DFT results

r2SCAN+U+rVV10 predicts that the thallium manganese chloride Tl₂MnCl₄ (space group P2₁/m, monoclinic) has a magnetization M of 0.0 μ_B/atom.
r²SCAN gives Sm₂GaSbO₇ (space group Imma, orthorhombic) a minimum Sb–O interatomic distance of 1.97 Å, a minimum Ga–O interatomic distance of 1.99 Å and a minimum Sm–O interatomic distance of 2.22 Å.